Simulation summary

4H-SiC, interstitial Mo (Mo_i), with the pure elements as reservoirs by r2SCAN with HSE06 band edges (remark: a lower state may be missing; not checked against measurements) → ΔHf (EF = E_VBM + Eg/2) 8.31 eV, stable charge state q at midgap EF 1 e
orthorhombic ordered Hf0.5Zr0.5O2 in Cmmm, no. 65, Ga atom occupying a Hf lattice site (Ga_Hf), with the pure elements as reservoirs by r2SCAN with HSE06 band edges (remark: not checked against measurements) → ΔHf (EF = E_VBM + Eg/2) 5.98 eV, stable charge state q at midgap EF -1 e